According to DFT-HSE06, zinc-blende GeSi (#216) has a theoretical bandgap energy of 1.08 eV. As measured, Si0.5Ge0.5 (alloy, amorphous) has an optical gap of 1.43 eV (film, hydrogenated a-Si,Ge:H, about 50 at.% Ge, magnetron sputtered, Tauc plot).
According to G0W0@r²SCAN, Cd₂SnSiP₄ (#82) (start: r²SCAN) has a smallest vertical quasi-particle gap at the G₀W₀ level with an r²SCAN reference of 1.98 eV and a r2SCAN-based G0W0 direct–fundamental gap difference of 0.00 eV.
According to r²SCAN+rVV10, AsSe2 (C2) has an enthalpy of formation of -0.10 eV per atom.
At the DFT (LDA) level, rock-salt TaC (Fm-3m) shows a shear modulus of 241 GPa and a Young modulus of 590 GPa. When it is measured, the shear modulus is 220 GPa (B1, 300 K) and the Young's modulus is 560 GPa.
At the DFT-r2SCAN level, Cu₅Au (#65) shows a V/N of 12.5 Å3/atom.
At the r²SCAN+rVV10 level, the (103) surface of Nb₁₄S₅ (#62) shows a surface formation energy of 2.05 J/m2.
At the DFT-r2SCAN level, Pr₃Ni (#62) (remark: 4f moments left out) shows a highest magnetic moment on any atom of 0.02 μ_B, a μ_0M_s of 0.02 T and a spin polarization ratio at the Fermi energy (absolute value) of 14 %.
According to r²SCAN+rVV10, the (110) surface of Ga₈Sb₇As (#216) has a surface formation energy of 0.69 J/m2.